Cd2 S1 Se1 (space group P3m1), (0001) plane strained biaxially by +0.75%
functional: PBEsol
cell parameter a: 4.247 Å
lattice constant c: 6.835 Å
mass per unit volume: 5.224 g/cm3
average distance from each atom to its closest neighbor: 2.561 Å
min. Cd–1NN distance: 2.532 Å
longest Cd–X distance (X = first-shell neighbor): 2.646 Å

CuSbSe2 (space group P3m1)
functional: PBEsol
cell parameter a: 3.977 Å
lattice constant c: 7.311 Å
mass per unit volume: 5.692 g/cm3
average distance from each atom to its closest neighbor: 2.469 Å